Computed values

formula  functional  d(Ru–C) at the transition state for the bond being cleaved [angstrom]  transition-state imaginary-mode wavenumber with immobile slab atoms, sign dropped [cm^-1]  q_Bader(ads) at the TS [e]  ZPVE correction to the forward barrier height [eV]
reaction Ru(C2H5)(Cp)* → Ru(C2H5)* + (Cp)* on Ru(10-15)  rev-vdW-DF2  2.63  66  -0.57  -0.06
Ru(CH3C(CH2)C(CH2)CH2)(CO)3(ad) → Ru(CO)3(ad) + CH3C(CH2)C(CH2)CH2(ad) on RuAl(100) (Al-terminated)  rev-vdW-DF2  2.52  47  -2.80  -0.01